First-principles data

Task: estimate the r²SCAN result for Mg2Ir5InB2 (space group P4/mbm, No. 127).
Answer: volume 13.7 A^3/atom

Q: What does r2SCAN+rVV10 give for C12H14FeN4O6 (space group P-1, No. 2)?
A: The principal component of the electric field gradient at the iron site is 14.9 ×10²¹ V/m² and the quadrupole asymmetry parameter for iron is 0.45.

Task: estimate the r2SCAN+rVV10 result for Fr2NbAtBr5 (space group I4mm, No. 107).
Answer: magnetization 0.035 T

Q: What does r²SCAN give for Ba2CuZn (space group Amm2, No. 38)?
A: The plasma frequency is 3.19 eV, the square root of the mean-square Fermi velocity is 4.26 ×10⁵ m/s, the electrical resistivity times electron MFP is 21.5 ×10⁻¹⁶ Ω m², the lowest plasma frequency ωp is 2.64 eV, the maximum Drude plasma frequency is 3.61 eV and the electrical resistivity times electron mean free path (ρ·λ) for transport along the best axis is 17.8 ×10⁻¹⁶ Ω m².

Task: estimate the r²SCAN result for Fe5B3 (space group I4/mcm).
Answer: incompressibility 226 GPa

Task: estimate the r2SCAN+U result for V2O3F3 (space group P1, No. 1).
Answer: conduction-band effective mass at 18° from [111] 2.8 m_0, conduction-band effective mass at 10° from [01−1] 3.6 m_0 and me* at 9° from the (100) plane normal 4.4 m_0

Task: estimate the r²SCAN result for Y2Co4AlGe3 (space group P-4m2, No. 115).
Answer: average net Bader charge per Y atom 1.73 e, average net Bader charge per Co atom -0.77 e, average net Bader charge per Al atom 1.55 e and average net Bader charge per Ge atom -0.64 e

Task: estimate the r²SCAN result for Hf2GeSb (space group R3m, No. 160).
Answer: Sb 5s orbital occupancy per atom 1.5, centre of gravity of the occupied Sb 5s states with respect to the Fermi energy -9.66 eV, Sb 5p orbital occupancy per atom 3.6 and centre of gravity of the occupied Sb 5p states with respect to the Fermi energy -2.91 eV

Task: estimate the r²SCAN result for CaRh6Sn6 (space group Immm, No. 71).
Answer: imaginary part of the dielectric constant due to interband transitions at 0.5 eV 40, imaginary part of the dielectric constant due to interband transitions at 0.75 eV 20, imaginary part of the dielectric constant due to interband transitions at 1 eV 15, imaginary part of the dielectric constant due to interband transitions at 1.25 eV 19, imaginary part of the dielectric constant due to interband transitions at 1.5 eV 24 and imaginary part of the dielectric constant due to interband transitions at 2 eV 16

Q: What does r2SCAN+rVV10 give for K3La2ScS6 (space group C2/m)?
A: The mean atoms-in-molecules (AIM) basin volume for K is 21.2 Å3, the mean atoms-in-molecules (AIM) basin volume for La is 21.2 Å3, the mean atoms-in-molecules (AIM) basin volume for Sc is 10.7 Å3 and the mean atoms-in-molecules (AIM) basin volume for S is 34.0 Å3.

Q: What does r2SCAN+U+rVV10 shifted to the HSE06 gap give for V2IBr5 (space group P1, No. 1)?
A: The long-wavelength refractive index is 2.16, the high-frequency dielectric constant ε∞ is 4.66, the index of refraction at 589 nm is 2.39, the birefringence in the long-wavelength limit is 0.210, the Δn(589 nm) is 0.379 and the E_onset (direct absorption, α = 1/μm) is 2.28 eV.

Q: What does r²SCAN give for Mg3HgO4 (space group Cmmm, No. 65)?
A: The a-axis hole effective mass is 0.45 m_0 and the hole mass parallel to the c-axis is 1.7 m_0.

Q: What does r²SCAN give for V2WCr (space group P4/mmm, No. 123)?
A: The plasma frequency is 5.59 eV, the square root of the mean-square Fermi velocity is 4.17 ×10⁵ m/s, the electrical resistivity times electron MFP is 7.49 ×10⁻¹⁶ Ω m², the lowest plasma frequency ωp is 4.06 eV, the maximum Drude plasma frequency is 6.22 eV and the electrical resistivity times electron mean free path (ρ·λ) for transport along the best axis is 5.98 ×10⁻¹⁶ Ω m².

Q: What does r²SCAN give for Y3Cu4Ge2Si2 (space group Immm, No. 71)?
A: The imaginary part of the dielectric constant due to interband transitions at 3 eV is 16 and the imaginary part of the dielectric constant due to interband transitions at 5 eV is 9.1.

Task: estimate the r²SCAN result for Ca5Al (space group Cmmm, No. 65).
Answer: imaginary part of the dielectric constant due to interband transitions at 3 eV 3.7 and imaginary part of the dielectric constant due to interband transitions at 5 eV 2.9

Task: estimate the r²SCAN result for Zr3TlIn2 (space group P4/mmm, No. 123).
Answer: average net Bader charge per Zr atom 0.91 e, average net Bader charge per Tl atom -0.96 e and average net Bader charge per In atom -0.88 e

Q: What does r²SCAN give for Ca3MgIn2 (space group P4/mmm, No. 123)?
A: The Fermi-level density of states is 0.54 per eV per atom.

Q: What does r2SCAN+rVV10 give for C17H11Cl2CuN3 (space group P-1, No. 2)?
A: The E(VB) − E(VB−1) in the spin channel of the valence-band maximum is 0.25 eV.

Task: estimate the r²SCAN result for K3BN2 (space group R-3c).
Answer: principal component of the electric field gradient at the potassium site -2.38 ×10²¹ V/m², quadrupole asymmetry parameter for potassium 0.52, absolute value of the nuclear quadrupole coupling constant of potassium 3.47 MHz, frequency of the uppermost K NQR line 1.81 MHz, principal component of the electric field gradient at the boron site -3.42 ×10²¹ V/m² and quadrupole asymmetry parameter for boron 0.00

Q: What does r²SCAN give for Gd2ZnPo2O6(SO4)2 (space group P-1, No. 2)?
A: The electron DOS mass mde is 22 m_0, the 300 K effective density of conduction-band states NC is 2.6e+21 cm^-3, the ΔE to next CB (same spin) is 0.00 eV, the hole effective mass is 5.2 m_0, the mh* (DOS) is 8.9 m_0 and the effective valence band density of states (300 K) is 6.6e+20 cm^-3.

Q: What does r²SCAN give for SrCu2GaSe4 (space group I-42m, No. 121)?
A: The heat of formation is -0.86 eV per atom.

Q: What does r²SCAN give for SrPdPt2O6 (space group Cmmm, No. 65)?
A: The electron DOS mass mde is 2.9 m_0, the 300 K effective density of conduction-band states NC is 1.2e+20 cm^-3, the spacing of the two lowest CBs is 0.39 eV, the hole effective mass is 2.0 m_0, the mh* (DOS) is 3.1 m_0 and the effective valence band density of states (300 K) is 1.4e+20 cm^-3.

Task: estimate the HSE result for S2BrCl (space group P1).
Answer: calculated band-gap energy 2.97 eV

Task: estimate the r²SCAN result for Na2PdO3 (space group C2/m).
Answer: C46 19.7 GPa

Q: What does r²SCAN give for LaPdAlN (space group P4/nmm, No. 129)?
A: The mean atoms-in-molecules (AIM) basin volume for La is 21.1 Å3, the mean atoms-in-molecules (AIM) basin volume for Pd is 24.6 Å3, the mean atoms-in-molecules (AIM) basin volume for Al is 6.6 Å3 and the mean atoms-in-molecules (AIM) basin volume for N is 17.6 Å3.

Q: What does r2SCAN+rVV10 give for Ba2PbSbAs (space group P21/m, No. 11)?
A: The heat of formation is -0.97 eV per atom.

Q: What does HSE give for Ra2PaAmO6 (space group Fm-3m)?
A: The calculated smallest direct band-gap energy Eg,dir is 3.29 eV.

Task: estimate the HSE result for Na3Ba2NpS6 (space group C2/m, No. 12).
Answer: calculated band-gap energy 1.85 eV

Task: estimate the HSE result for C18H10FeN6Pd (space group Pnnm).
Answer: calculated band-gap energy 3.45 eV

Task: estimate the r²SCAN result for LaMoPO (space group P4/nmm, No. 129).
Answer: principal component of the electric field gradient at the lanthanum site -1.39 ×10²¹ V/m², quadrupole asymmetry parameter for lanthanum 0.00, absolute value of the nuclear quadrupole coupling constant of lanthanum 6.93 MHz, frequency of the uppermost La NQR line 1.48 MHz, principal component of the electric field gradient at the molybdenum site 1.03 ×10²¹ V/m² and quadrupole asymmetry parameter for molybdenum 0.00

Task: estimate the r²SCAN result for CaMn2Al10 (space group Cmcm).
Answer: 3d-projected local density of states at the Fermi level per eV per calcium atom 0.33, 3d-projected local density of states at the Fermi level per eV per manganese atom 0.82 and 3p-projected local density of states at the Fermi level per eV per aluminum atom 0.22

Task: estimate the r²SCAN result for YPt2Al3 (space group C2/m, No. 12).
Answer: Re εr at 633 nm wavelength -9.5 and dielectric loss factor ε″ at 633 nm wavelength 12